Calculated properties

| Compound | Symmetry | Theory | Valence spin splitting [meV] | Valence spin splitting coefficient α [eV Å] | Conduction spin splitting [meV] | Conduction spin splitting coefficient α [eV Å] |
|---|---|---|---|---|---|---|
| C3H8N4O2S | P21/c | r2SCAN + spin-orbit coupling | 0.00 | 0.00 | 0.00 | 0.00 |